Calculated properties

InTiIrO5 (space group Pna2_1) by r2SCAN+U → ρ_calc 8.35 g/cm³, signed distance to the hull of all other phases (positive above) 108 meV/atom
LaNbO (space group P2_1/m) by r2SCAN → ρ_calc 7.75 g/cm³, signed distance to the hull of all other phases (positive above) 82 meV/atom, cohesive energy of the solid 6.36 eV per atom, electronic DOS g(E_F) 0.70 per eV per atom
Rb2TlInO4 (space group I-4) by r2SCAN → ρ_calc 5.86 g/cm³, signed distance to the hull of all other phases (positive above) 50 meV/atom, cohesive energy of the solid 3.55 eV per atom
Mg3Ag2 (space group I4/mmm), treated as non-magnetic by r2SCAN → ρ_calc 5.08 g/cm³, cohesive energy of the solid 2.35 eV per atom, electronic DOS g(E_F) 0.261 per eV per atom
YRhH6 (space group R-3m) by r2SCAN → ρ_calc 4.90 g/cm³, cohesive energy of the solid 3.35 eV per atom
Sn3Se7 (space group P1) by r2SCAN+rVV10 → ρ_calc 5.58 g/cm³, signed distance to the hull of all other phases (positive above) 9 meV/atom, cohesive energy of the solid 3.32 eV per atom
Y3BiO6 (space group P-1) by r2SCAN+rVV10 → ρ_calc 6.17 g/cm³, signed distance to the hull of all other phases (positive above) 84 meV/atom, cohesive energy of the solid 6.47 eV per atom
InVI3 (space group R3c) by r2SCAN+U+rVV10 → ρ_calc 5.17 g/cm³, signed distance to the hull of all other phases (positive above) 112 meV/atom